{"formula": "gaseous tetrakis(tert-butoxo)titanium (Ti(OtBu)4)", "case": "C atom (bonded to O and 3 C; one of 4 alike), isolated, in vacuum", "xc": "r2SCAN on r2SCAN+rVV10 geometries", "ground-state partial charge on C from Bader analysis [e]": 0.60, "final-state Bader charge of C, including the core-hole charge [e]": -0.50, "CLS_max − CLS_min for C 1s over like atoms (initial state) [eV]": 0.26}
{"formula": "the gas-phase reaction BMe2 → BMe + Me", "xc": "PBE0-D3(BJ)", "remark": "not checked against measurements", "BDE_298 [kJ/mol]": 339.7, "entropy change of the reaction at 298 K and 1 bar [J/(mol K)]": 127}
{"formula": "amorphous SiO2 surface with an OH density of 4.1 nm⁻²", "case": "reaction O-H* + MoCl5 → O-MoCl4* + HCl at a full inhibitor layer of (tert-butyl)(dimethylamino)dimethylsilane (bound by SiMe2(tBu)(NMe2) + H* → SiC6H15* + C2H7N; 2.1 per nm²), less one molecule per cell,, 1.45 nm² supercell, gas pressure 10 Pa", "xc": "transition-state theory on optB88-vdW//r2SCAN+rVV10", "remark": "not checked against measurements; one patch of a glass that a learned potential made; the slab has a lower form; with estimated vibrations", "Arrhenius activation energy for reaction from the adsorbed state (400 °C) [eV]": 0.88, "lg(k/s⁻¹) for the reaction starting from the adsorbed state, 400 °C": 6.6, "log10 kr (reverse reaction, kr in s⁻¹) at 400 °C": 7.1, "kB T² d ln k_des/dT for the gaseous product at 400 °C [eV]": 0.47, "log10[k_des(product) (s⁻¹)] at 400 °C": 10.8, "log10 of the reactive uptake coefficient at 400 °C": -4.3}
{"formula": "hydrolytic cleavage of the silicon–oxygen bond of the SiO2 model compound Si(OSiH3)3-OSiH3 by H3O⁺ in aqueous acid", "case": "3 extra explicit H2O, [etchant] = 1 M, associative pathway", "xc": "ωB97M-V/C-PCM//B3LYP-D4", "remark": "this method missed its lab check; the vibrations don't confirm a saddle; probably too high, as the hydronium must stay beside the bond", "activation free energy at 25 °C (largest rise from the reactants or any earlier minimum) [kJ/mol]": 109.3, "log10 of the Eyring rate constant per bond (s⁻¹) at 25 °C and 1 M etchant": -6.4}
{"formula": "reaction NiI* → Ni* + I* on the Ni/Si-terminated NiSi(111) surface", "xc": "RPBE//rev-vdW-DF2", "forward barrier Ea,fwd, referenced to the adsorbed reactant [eV]": 0.46}
{"formula": "reaction of SiH2Cl2 with SiH4 to form SiH3SiH2Cl and HCl in the gas phase", "xc": "CCSD(T)//ωB97X-D3(BJ)", "remark": "not checked against measurements", "enthalpy of the singlet transition state relative to the separated reactants at 298 K [kJ/mol]": 242.7}
{"formula": "Al3Sc", "sg": "Pm-3m", "case": "Mn on Sc's site", "xc": "r²SCAN", "Bader charge on Mn [e]": 0.07, "local magnetic moment on Mn [Bohr magnetons]": 3.49, "relaxation volume [Å³]": -6.4, "closest Mn-Al contact [Å]": 2.83}
{"formula": "amorphous In-Zn oxide (In:Zn = 1:2)", "case": "Zn atom (bonded to 4 O at 1.92 to 2.05 Å), defect-free, quenched sample 1", "xc": "HSE06 on r2SCAN geometries", "remark": "such values missed their lab check; a learned potential made the glass", "nuclear quadrupole coupling constant C_Q of ⁶⁷Zn [MHz]": 20.0}
{"formula": "pre-reaction complex for the gas-phase abstraction reaction Ga(CH3)3 + OH → Ga(CH2)(CH3)2 + H2O", "case": "doublet spin state", "xc": "PW6B95-D3(BJ)//ωB97X-D3(BJ)", "remark": "not checked against measurements", "enthalpy relative to the separated reactants at 298 K [kJ/mol]": -156.6}
{"formula": "the gas-phase reaction HfCp2Cl2 + C6H5OH → Hf(OC6H5)CpCl2 + CpH", "case": "second reactant: a molecular model of a phenolic hydroxyl; surface modeled: an oxidised carbon mask, or a resist", "xc": "r2SCAN-D4//ωB97X-D3(BJ)", "remark": "not checked against measurements", "H(products) − H(reactants) at 298 K [kJ/mol]": -13.7}
{"formula": "β-Ga2O3 (010) surface without adsorbates", "case": "surface Ga atom (bonded to 3 O, and to Cl of the adsorbate; 0.1 Å below the adsorbate-free surface's top heavy atom; one of 2 alike) beside the adsorbed product of the step HfCl4 → HfCl3* + Cl*, 0.73 nm⁻² coverage", "xc": "r2SCAN on r2SCAN+rVV10 geometries", "remark": "the surface is metastable, as it has a lower form; the product may have lower forms", "ground-state partial charge on Ga from Bader analysis [e]": 1.82, "final-state Bader charge of Ga, including the core-hole charge [e]": 2.17, "CLS_max − CLS_min for Ga 2p3/2 over like atoms (initial state) [eV]": 0.29}
{"formula": "amorphous oxide of In and Zn in the atomic ratio 1:5", "case": "O atom (bonded to 4 Zn at 1.90 to 2.02 Å), defect-free, melt-quenched sample 2", "xc": "r²SCAN", "remark": "such values missed their lab check; a learned potential made the glass", "C_Q(¹⁷O) [MHz]": 2.21, "η (EFG)": 0.42}
{"formula": "gas-phase reaction AlMe2(iBu) → AlHMe2 + Me2C=CH2", "xc": "transition-state theory on CCSD(T)//PBE0-D3(BJ)", "remark": "not checked against measurements", "log10 k_uni (s⁻¹) in the high-pressure limit at 200 °C": -0.3, "log10 k_uni (s⁻¹) in the high-pressure limit at 300 °C": 2.0, "log10 k_uni (s⁻¹) in the high-pressure limit at 400 °C": 3.6}
{"formula": "AlN", "sg": "P63mc", "case": "γ-line for a rigid shift of 1/3[2-1-10] on the (0001) plane, cut between bilayers, i.e. shuffle set", "xc": "LDA on r2SCAN geometries", "remark": "not checked against measurements", "unstable stacking fault energy γ_usf with in-plane relaxation also allowed [mJ/m²]": 2572}
{"formula": "polar o-ZrO2 with 6.25% of the cations replaced by Cr and 1.56% of the O sites left vacant as compensation", "case": "fully relaxed, single Zr30Cr2O63 SQS", "xc": "r2SCAN+rVV10", "remark": "not checked against measurements", "calculated bandgap (counting any defect levels) [eV]": 2.62}
{"formula": "isolated neutral Cl–Ir diatomic system", "case": "classical trajectories on the repulsive branch of the lowest potential curve found, at the stated c.m. energy", "xc": "scalar-relativistic LDA", "remark": "not checked against measurements", "elastic momentum-transfer cross section Qm at 100 eV [Å²]": 3.95, "elastic momentum-transfer cross section Qm at 300 eV [Å²]": 2.56, "elastic momentum-transfer cross section Qm at 1000 eV [Å²]": 1.40, "elastic momentum-transfer cross section Qm at 3000 eV [Å²]": 0.725}